compound & space group & system & functional & result \\
\hline
HfZr4Cu & P4/mmm & - & PBEsol & energy of formation 0.0 eV/atom \\
SrRhO6I & P312 & - & SevenNet-l3i5 (machine-learned potential) & shear modulus (Hill average) 38.05 GPa; Young's modulus (Hill average) 100.0 GPa; elastic constant C11 176.6 GPa; elastic constant C12 91.63 GPa; elastic constant C13 54.27 GPa; elastic constant C33 102.5 GPa \\
Cu$_3$PY & I4mm & - & mBEEF & energy of formation -0.6 eV/atom \\
Ba2MgInZn2Ga4 & C222 & - & OFR2 & density of states within about 0.4 eV of the Fermi level 0.382 states/eV per atom; energy of mixing from BaMgZnGa2 and BaInZnGa2 in the I-4m2 structure -11.86 meV/atom \\
Co$_3$CuMo$_2$ & P$\bar{6}$m2 & - & HSE12 & density of states within about 0.2 eV of the Fermi level 0.492 states/eV per atom; spin polarisation near the Fermi level -19.69 %; largest spin moment on one atom 2.338 μB \\
Cs$_2$HgPbSe$_4$ & I$\bar{4}$ & - & PBEsol & volume 36 Å³/atom \\
Rh$_5$Ta & P$\bar{6}$2m & - & HSE06 & calculated band gap 0.0 eV \\
HfMoRhZr & P4mm & - & SevenNet-0 (machine-learned potential) & volume 18 Å³/atom \\
Fe$_2$InRe & Fm$\bar{3}$m & with the lattice vectors of MnFe$_2$In & PBEsol & density of states within about 0.2 eV of the Fermi level 1.044 states/eV per atom; mean Fermi velocity 2.082 10⁵ m/s; spin polarisation near the Fermi level 55.28 %; largest spin moment on one atom 0.950 μB \\
CaCu$_2$Pd & R3m & - & PBEsol & bulk modulus 61 GPa \\
CdPd$_7$ & Fm$\bar{3}$m & uniaxially strained by +2.4% along [110], zero transverse strain & HISS & calculated band gap 0.0 eV \\
AlCNb$_3$ & Pm$\bar{3}$m & - & PBEsol & Poisson's ratio (Hill average) 0.435; longitudinal speed of sound in a polycrystal 5.902 km/s; transverse speed of sound in a polycrystal 2.005 km/s; elastic Debye temperature 272.6 K \\